DFT results

When Be4RbAs3 (P4/mmm) is calculated with DFT (PBEsol), the electron effective mass is 0.37 electron masses.

We ran TASK on GaAuTi (F-43m) and found that its hole mass (harmonic mean over directions) is 0.811 m_e.

When ordered Mg0.5Cd0.5Se (Pmmn) is calculated with DFT-LDA, the volume is 21 Å³ per atom.

We ran DFT-LDA on ScHOSe (P21/m) and found that its electron effective mass is 1.16 electron masses.

When AgRbCsSb (Ama2) ((001) biaxial strain, ε = -1.5%) is calculated with r2SCAN meta-GGA, the volume is 40 Å³ per atom.

We ran DFT (PBEsol) on ordered La2Si0.5Ge0.5S (I-4m2) (remark: without LO-TO splitting) and found that its highest zone-center phonon is 232 cm⁻¹.

When potassium hexafluorophosphate (Fm-3m) is calculated with DFT (PBEsol), the density is 1.998 g/cm³, the mean distance to the nearest neighbour is 1.751 Å and the lattice constant a is 8.489 Å. As measured, KPF6 (phase not stated) has a density of 2.591 g/cm³.

When ordered Ga0.75Al0.25As0.5Sb0.5 (R3m) (-1% strain applied along the [1-100] axis) is calculated with r2SCAN meta-GGA, the lowest optical phonon at the zone centre (negative if imaginary) is 41.77 cm⁻¹.

When K2PbO3 (Cmc21) is calculated with TPSSh, the theoretical band gap is 2.4 eV.

We ran PET-MAD-S 1.6+D3(BJ) (machine-learned potential) on BiSbTe5 (Cm) (under uniaxial strain of -3% in the [010] direction, other dimensions fixed) (remark: without LO-TO splitting) and found that its highest zone-center phonon is 186 cm⁻¹.

We ran EAM (force field) on Al3Ni5 (Cmmm) (+2% biaxial strain parallel to (100), zero out-of-plane strain) and found that its lowest optical phonon at the zone centre (negative if imaginary) is 90.40 cm⁻¹.

We ran DFT (PBEsol) on ZrTa3Cr8 (P-4m2) and found that its volume is 14 Å³ per atom.

We ran DFT (PBEsol) on orthorhombic perovskite yttrium indate and found that its static dielectric constant is 37. In the lab, YInO3 (hexagonal, P63cm) shows a static permittivity of 10 (298 K, impedance analysis).

When NiScAs (F-43m) is calculated with HSE06 hybrid DFT, the theoretical smallest direct gap is 1.639 eV.

We ran PET-OMat-S (machine-learned potential) on Ag2SiTe3 (C2/c) and found that its formation energy is 0.0 eV per atom.

When BaSrPt (I4mm) (on the lattice of BaSrCu) is calculated with r2SCAN meta-GGA (remark: doubtful: two programs disagree under PBEsol), the Drude plasma energy (mean over directions) is 2.180 eV, the Drude plasma energy (in the basal plane) is 2.039 eV, the resistivity times mean free path, ρλ (mean over directions) is 41.54 10⁻¹⁶ Ω m², the resistivity times mean free path, ρλ (in the basal plane) is 41.65 10⁻¹⁶ Ω m² and the resistivity times mean free path, ρλ (along c) is 41.32 10⁻¹⁶ Ω m².

When Y6NbO12 (R-3) is calculated with MACE-MPA-0 (machine-learned potential), the shear modulus (Hill average) is 63.43 GPa, the Young's modulus (Hill average) is 165.7 GPa, the elastic constant C11 is 226.1 GPa, the elastic constant C12 is 107.3 GPa, the elastic constant C13 is 90.90 GPa and the elastic constant C33 is 252.0 GPa.

When Zn5Pd (P-62m) is calculated with r2SCAN meta-GGA, the density of states within about 0.2 eV of the Fermi level is 0.245 states/eV per atom, the Drude plasma energy (mean over directions) is 7.955 eV, the Drude plasma energy (in the basal plane) is 7.656 eV, the Drude plasma energy (along c) is 8.522 eV, the resistivity times mean free path, ρλ (mean over directions) is 9.198 10⁻¹⁶ Ω m² and the resistivity times mean free path, ρλ (in the basal plane) is 9.696 10⁻¹⁶ Ω m².

When SbSeCl (P21/m) is calculated with SevenNet-0+D3(BJ) (machine-learned potential), the volume is 27 Å³ per atom.

When CrK2OCl5 (Cm) is calculated with SCAN (remark: doubtful: it includes the strain energy of another functional's geometry), the formation energy is -1.6 eV per atom.

We ran r²SCAN-L on IrAuS2 (R-3m) (under uniaxial strain of +2% in the [0001] direction, other dimensions fixed) and found that its theoretical band gap is 1.1 eV.

When W2TaN3 (P4/mmm) is calculated with LDA+SOC, the theoretical band gap is 0.0 eV.

We ran HSEsol on BiCa2Au2Sb (P-4m2) and found that its volume is 26 Å³ per atom.

We ran MACE-MPA-0 (machine-learned potential) on NiAgBi4 (P4/mmm) and found that its formation energy is 0.0 eV per atom.